## MgHfTi₂C (space group P4/mmm)
r2SCAN-L results
electronic density of states near the Fermi level (within about 0.4 eV): 0.610 states/eV per atom

## Mg₆Ir (space group Cmcm)
DFT (PBEsol) results
electronic density of states near the Fermi level (within about 0.4 eV): 0.454 states/eV per atom

## Hf₈Al₃GaS₂ (space group P1)
DFT (PBEsol) results
remark: doubtful: it relaxed to a cell whose proportions differ from the given one's by over 8%
electronic density of states near the Fermi level (within about 0.4 eV): 0.615 states/eV per atom
Hf₄Ga₂S–Hf₄Al₂S mixing energy (C2/m endmembers as reference): 5.883 meV/atom

## TaSn₂SSe₅ (space group Cm), Liᵢ⁰, 27-atom supercell
HSE06+D3(BJ) results
electronic density of states near the Fermi level (within about 0.4 eV): 0.216 states/eV per atom

## Nb₈Fe₂PdSb₄ (space group C2), Mo_Nb, 1 out of 16
optB88-vdW results
electronic density of states near the Fermi level (within about 0.4 eV): 0.783 states/eV per atom

## Ag3BiSe4 (space group Pmn21), As substituting for Se (site 1 of 3), 1 in 16
DFT-LDA results
electronic density of states near the Fermi level (within about 0.4 eV): 0.588 states/eV per atom

## Zr₂WTi₂C₅ (space group R3̄m)
DFT (PBEsol) results
electronic density of states near the Fermi level (within about 0.4 eV): 0.250 states/eV per atom

## ZrTaSi (space group P4/nmm), V_Ta⁰, 24-atom supercell
HSE03+SOC results
electronic density of states near the Fermi level (within about 0.4 eV): 0.459 states/eV per atom